a bilayer of α-In2Se3-type Ga2Te3 (fourfold side down) in AbBcA CaAbC stacking (sites lettered from the bottom, anions in capitals) was studied in optB86b-vdW (remark: not checked against measurements; rough, as the gap is nearly or fully closed; a layer's own planes slip at some shifts, so it may keep its form only by symmetry; a negative gap means that bands overlap), where its calculated bandgap equals -0.1 eV.
Within DFT (r2SCAN), Sr-Ge co-doped h-BN-like AlN (8.33% Sr, 8.33% Ge of cation sites), constrained to be planar (no applied stress, one SQS realization with cell contents Al40Sr4Ge4N48) (remark: the same calculation in HSE06 missed its lab check) is found to have a calculated bandgap (counting any defect levels) of 2.4 eV.
a (001) MgO/ZnO superlattice in the rock-salt structure (period: 1 + 1 cation planes, stress: zero, space group: P4/mmm) was studied in DD-PBE0 on r²SCAN+rVV10 geometries (remark: not checked against measurements), where its calculated bandgap equals 4.1 eV.
Within HSE06 on r²SCAN+rVV10 geometries, rock salt-type AlN:Mg,W (25% Mg, 8.33% W, relative to all cations) (no applied stress, one SQS realization with cell contents Al32Mg12W4N48) (remark: this method missed its lab check) is found to have a calculated bandgap (counting any defect levels) of 1.8 eV.
Within HSE06 on r²SCAN+rVV10 geometries, Ti-site co-substituted α-PbO2-type TiO2 (2 Al + 1 Mo, 16-f.u. cell) (most stable configuration found, fully relaxed cell, P1 symmetry) (remark: not checked against measurements; the α-PbO2-type cell's phonons weren't tested) is found to have a calculated bandgap of 3.6 eV.
Within HSE06 on r²SCAN+rVV10 geometries, tetragonal HfO2 in P42/nmc with Y at 6.25% and Gd at 6.25% of the cation sites and O vacancies at 3.12% of the O sites for charge neutrality (no applied stress, one SQS realization with cell contents Hf28Y2Gd2O62) (remark: not checked against measurements; the tetragonal cell is distorted, and is tetragonal only on average; 4f levels left out) is found to have a calculated bandgap (counting any defect levels) of 6.0 eV.
antipolar orthorhombic (Pbca) Hf0.5Zr0.5O2 with Ce on 12.5% of the cation sites (clamped to the polar phase's (111) plane at -2% biaxial strain, in its own lowest orientation, one quasi-random Hf14Zr14Ce4O64 cell) was studied in DFT (r2SCAN) (remark: not checked against measurements), where its calculated bandgap (counting any defect levels) equals 2.5 eV.
Within DFT (PBEsol), Ca-Hf co-doped h-BN-like Al0.67Sc0.33N (4.17% Ca, 4.17% Hf of cation sites), constrained to be planar (no applied stress, one SQS realization with cell contents Al28Sc16Hf2Ca2N48) (remark: the same calculation in HSE06 missed its lab check) is found to have a calculated bandgap (counting any defect levels) of 1.3 eV.
Within DFT (PBEsol), CuGaP2Se6 (monolayer, CuInP2S6-type) (polarization up, relaxed from polar initial positions) (remark: not checked against measurements; another form is lower than the polar one) is found to have a calculated bandgap of 0.9 eV.
(Ca, Ti)-codoped w-AlN with Ca on 8.33% and Ti on 8.33% of cation sites ((0001)-oriented film at +3% epitaxial strain, biaxial, one Al40Ca4Ti4N48 special quasirandom structure, uniform switching through the hexagonal layered (h-BN-type) phase) was studied in HSE06 on r²SCAN+rVV10 geometries, where its calculated bandgap (at the transition state) equals 2.2 eV.
Within r²SCAN+rVV10, a GaInSe2Te monolayer of the α-In2Se3 structure type, stacked Se-Ga-Te-In-Se upward from the bottom (reversed form (fourfold metal above) on the polar form's lattice, polar form being the one with its fourfold metal below) (remark: not checked against measurements) is found to have a calculated bandgap of 0.5 eV.
monolayer SnSe2 on a polar monolayer of α-In2Se3-type In2Te3 (2×2 on √3×√3 cells, rotated by 30°, the polar layer strained to fit, the polar layer's dipole towards SnSe2, which lies on its fourfold side) was studied in optB86b-vdW (remark: not checked against measurements; rough, as the gap is nearly or fully closed; a negative gap means that bands overlap), where its calculated bandgap equals -0.1 eV.
an antiparallel bilayer of GaSe-type InS on SnSe2 in AbC BaaB stacking (stacking listed bottom to top, anions in uppercase, layers strained to a common in-plane lattice constant) was studied in HSE06 on r²SCAN+rVV10 geometries (remark: not checked against measurements), where its calculated bandgap equals 1.5 eV.
Within DFT (LDA), co-substituted antipolar Pbca-Hf0.5Zr0.5O2 with Y at a cation fraction of 12.5% and F at an anion fraction of 6.25% (no applied stress, one SQS realization with cell contents Hf14Zr14Y4O60F4) (remark: not checked against measurements) is found to have a calculated bandgap (counting any defect levels) of 4.0 eV.
Pca2₁ HfO2 with 12.5% Y on cation sites, compensated by vacancies on 3.12% of O sites ((001) layer under equibiaxial strain of 0%, one Hf28Y4O62 special quasi-random cell, domain-wall-free polarization reversal through the tetragonal phase) was studied in HSE06 on r²SCAN+rVV10 geometries (remark: the tetragonal structure is distorted), where its calculated bandgap (at the transition state) equals 5.6 eV.
Within DD-PBE0 on r²SCAN+rVV10 geometries, rocksalt MgO with 1 Sc_Mg and 1 Li_Mg per 16 f.u. (energetically most favorable arrangement found, stress-free cell (I4/mmm)) (remark: not checked against measurements) is found to have a calculated bandgap of 8.0 eV.
titanium-doped Hf0.5Zr0.5O2, orthorhombic, space group Pbcn (No. 60), 12.5% cation-site doping (epitaxially strained to the (001) plane of the polar phase at 0% biaxial strain, in its own lowest-energy orientation, single Hf14Zr14Ti4O64 SQS) was studied in DFT (PBEsol) (remark: not checked against measurements), where its calculated bandgap (counting any defect levels) equals 3.2 eV.
Within HSE06 on r²SCAN+rVV10 geometries, rock salt-type Al0.75Sc0.25N:Ca,Si (2.08% Ca, 2.08% Si, relative to all cations) (no applied stress, one SQS realization with cell contents Al34Sc12SiCaN48) (remark: this method missed its lab check) is found to have a calculated bandgap (counting any defect levels) of 2.8 eV.
Within HSE06 on r²SCAN+rVV10 geometries, a bilayer of WSiGeN4 (N-Si-N-W-N-Ge-N from the bottom) on WSi2N4 in AbBcBbA BcCaCcB stacking (stacking listed bottom to top, anions in uppercase, layers strained to a common in-plane lattice constant) (remark: not checked against measurements) is found to have a calculated bandgap of 2.3 eV.
Within HSE06 on r²SCAN+rVV10 geometries, Pca2₁ Hf0.5Zr0.5O2 with 12.5% Ga on cation sites, compensated by vacancies on 3.12% of O sites ((001) film, 0% biaxial strain, one Hf14Zr14Ga4O62 SQS, lowest-barrier unconstrained switching path found, 32 f.u.) is found to have a calculated bandgap (at the transition state) of 5.3 eV.
Within HSE06 on r²SCAN+rVV10 geometries, the zinc-blende phase of ZnO in which lithium substitution for 4.17% of the cations is compensated by vacancies on 2.08% of the oxygen sublattice (no applied stress, one SQS realization with cell contents Zn46Li2O47) (remark: this method missed its lab check) is found to have a calculated bandgap (counting any defect levels) of 2.4 eV.
Within HSE06 on r²SCAN+rVV10 geometries, Pca2₁ HfO2 with 6.25% Gd on cation sites, compensated by vacancies on 1.56% of O sites ((111) film, -2% biaxial strain, one Hf30Gd2O63 SQS, lowest-barrier unconstrained switching path found, 32 f.u.) (remark: 4f levels left out) is found to have a calculated bandgap (at the transition state) of 4.8 eV.
SrZrO3 (perovskite, 8 f.u.) with In-for-Zr substitution (×1) and interstitial H (×1) (most stable configuration found, fully relaxed cell, P1 symmetry) was studied in HSE06 on r²SCAN+rVV10 geometries (remark: not checked against measurements), where its calculated bandgap equals 5.1 eV.
Within r²SCAN+rVV10, an anatase TiO2/SiO2 (001) superlattice (period: 5 + 1 cation planes, stress: zero, space group: I-4m2) (remark: not checked against measurements; functionals give different space groups) is found to have a calculated bandgap of 2.1 eV.
the antipolar Pbca phase of ZrO2 with uncompensated oxygen vacancies at 1.56% of the oxygen sites (Zr32O63 supercell in its lowest-energy orientation, clamped to the -2% biaxially strained (001) plane of the polar phase) was studied in r²SCAN+rVV10 (remark: not checked against measurements), where its calculated bandgap (counting any defect levels) equals 1.6 eV.
Within DFT (PBEsol), layered hexagonal (held flat) AlN with Zn on 8.33% of the cation sites and Hf on 8.33% of the cation sites (clamped to the wurtzite phase's (0001) plane at -3% biaxial strain, one quasi-random Al40Zn4Hf4N48 cell) (remark: the same calculation in HSE06 missed its lab check) is found to have a calculated bandgap (counting any defect levels) of 2.2 eV.
Within HSE06 on r²SCAN+rVV10 geometries, cation-codoped polar orthorhombic Hf0.5Zr0.5O2 containing Sc (6.25% of cation sites) and W (3.12% of cation sites) (at zero stress, one Zr15Hf14Sc2WO64 SQS realization, spatially uniform switching, roles of polar and spacer layers exchanged) (remark: another path to the same state is lower) is found to have a calculated bandgap (at the transition state) of 4.4 eV.
polar orthorhombic (Pca21) HfO2 with Sr on 6.25% of the cation sites and compensating vacancies on 3.12% of the O sites (clamped to the polar phase's (111) plane at +2% biaxial strain, in its own lowest orientation, one quasi-random Hf30Sr2O62 cell) was studied in HSE06 on r²SCAN+rVV10 geometries (remark: not checked against measurements; the best-oriented polar phase is strongly distorted), where its calculated bandgap (counting any defect levels) equals 5.5 eV.
Within HSE06 on r²SCAN+rVV10 geometries, ZrO2:Sr,W (6.25 and 6.25 cat%, respectively) in the monoclinic P21/c phase (no applied stress, one SQS realization with cell contents Zr28Sr2W2O64) (remark: not checked against measurements) is found to have a calculated bandgap (counting any defect levels) of 4.0 eV.
Within HSE06 on r²SCAN+rVV10 geometries, Pca2₁ HfO2 with 12.5% Al on cation sites, compensated by vacancies on 3.12% of O sites (epitaxially strained to the (111) plane of the polar phase at -2% biaxial strain, in its own lowest-energy orientation, single Hf28Al4O62 SQS) (remark: not checked against measurements) is found to have a calculated bandgap (counting any defect levels) of 5.4 eV.
Within HSE06 on r²SCAN+rVV10 geometries, wurtzite AlN doped with 8.33% Y on the cation sites ((0001)-oriented film at -1% epitaxial strain, biaxial, one Al44Y4N48 special quasirandom structure, uniform switching through the hexagonal layered (h-BN-type) phase) is found to have a calculated bandgap (at the transition state) of 3.9 eV.
Within DFT (LDA), (Ca, Zr)-codoped w-AlN with Ca on 16.7% and Zr on 16.7% of cation sites ((0001) film, in-plane biaxial strain +2%, a single quasi-random Al32Ca8Zr8N48 configuration) (remark: the same calculation in HSE06 missed its lab check) is found to have a calculated bandgap (counting any defect levels) of 1.4 eV.